DFT results

In2Bi2S5 (space group P-3m1); r2SCAN+D3(BJ); formation energy from the elements: -0.54 eV atom⁻¹
VNi₆In (space group P4/mmm, No. 123); DFT-PBEsol; formation energy from the elements: -0.21 eV atom⁻¹
As₄S₅ (space group P2₁/m, No. 11); MS0 (remark: doubtful: it includes the strain energy of another functional's geometry); formation energy from the elements: -0.14 eV atom⁻¹
D019 TiAl₃; DFT (LDA) (remark: doubtful: it includes the strain energy of another functional's geometry); formation energy from the elements: -0.35 eV atom⁻¹; vs expt.: TiAl3 (γ, I4/mmm): formation enthalpy -0.3687 eV/atom
Ag₃ScCl₆ (space group R-3, No. 148); DFT (LDA); formation energy from the elements: -1.27 eV atom⁻¹
HZnOF (space group Pnma, No. 62); AM05; formation energy from the elements: -1.67 eV atom⁻¹
Na3AgAu2F6 (space group C2/m); DFT-r2SCAN; formation energy from the elements: -1.95 eV atom⁻¹
Ca₆Cu₂AuBi₃ (space group Immm, No. 71); vdW-DF3-opt2; formation energy from the elements: -0.65 eV atom⁻¹
Sr4N2Se (space group Cmcm); DFT-r2SCAN; formation energy from the elements: -1.14 eV atom⁻¹
YOI (space group R-3m, No. 166); MACE-MPA-0+D3(BJ) (machine-learned potential); formation energy from the elements: -2.97 eV atom⁻¹
Cu₃AsS₂Se₂ (space group C2, No. 5); r2SCAN+D3(BJ)-ATM; formation energy from the elements: -0.26 eV atom⁻¹
LiAlSe₂ (space group P-4m2, No. 115); DFT-HSE06; formation energy from the elements: -1.22 eV atom⁻¹
BaRuAs (space group P4/nmm); DFT-PBEsol; formation energy from the elements: -0.67 eV atom⁻¹
SrZn2Y (space group Fm-3m); DFT-HSE06; formation energy from the elements: -0.18 eV atom⁻¹
Ti₂MoRu (space group P4/mmm, No. 123); DFT-r2SCAN; formation energy from the elements: -0.45 eV atom⁻¹
TaW₅ (space group Cmmm, No. 65); DFT-HSE06; formation energy from the elements: -0.08 eV atom⁻¹
HfSi (space group Cmcm, No. 63); LAK (remark: doubtful: it includes the strain energy of another functional's geometry); formation energy from the elements: -0.76 eV atom⁻¹; vs expt.: HfSi (Pnma): formation enthalpy -34 kcal/mol (298 K, listed as formation energy)
NbZrAg (space group I4mm); r2SCAN+SOC; formation energy from the elements: 0.07 eV atom⁻¹
ZnBr3 (space group C2); DFT-PBEsol; formation energy from the elements: -0.81 eV atom⁻¹
CuHg2AlS4 (space group I-4); r2SCAN+D4; formation energy from the elements: -0.65 eV atom⁻¹
In4Sn4Bi3Sb (space group P-43m); PET-OMAD-S (machine-learned potential); formation energy from the elements: 0.12 eV atom⁻¹
Ti3Ta3Al2C4 (space group P-3m1); DFT-r2SCAN; formation energy from the elements: -0.81 eV atom⁻¹
Sn4S2SeTe (space group Cm); DFT (LDA); formation energy from the elements: -0.38 eV atom⁻¹
Y2IrSi (space group Amm2); AM05 (remark: doubtful: it includes the strain energy of another functional's geometry); formation energy from the elements: -0.85 eV atom⁻¹
B₂CS (space group I-42d, No. 122); RPA@r2SCAN; formation energy from the elements: -0.33 eV atom⁻¹
AuInPd2 (space group Pmm2); PET-OMAD-S (machine-learned potential); formation energy from the elements: -0.30 eV atom⁻¹
BaPd₂Al (space group Pmmn, No. 59); DFT-r2SCAN; formation energy from the elements: -0.77 eV atom⁻¹
Hf4CuGeN2 (space group P-6m2); MACE-MPA-0 (machine-learned potential); formation energy from the elements: -1.02 eV atom⁻¹
Cr₄AlInB₄ (space group C2/m, No. 12); SevenNet-l3i5 (machine-learned potential); formation energy from the elements: -0.36 eV atom⁻¹
W₃N₂ (space group R-3m, No. 166); DFT-HSE06; formation energy from the elements: 0.16 eV atom⁻¹
Na₃BrF₂ (space group P-3m1, No. 164); PET-MAD-S 1.6 (machine-learned potential); formation energy from the elements: -2.50 eV atom⁻¹
MgAl₂Se₄ (space group R-3m, No. 166); r2SCAN+D3(BJ); formation energy from the elements: -1.14 eV atom⁻¹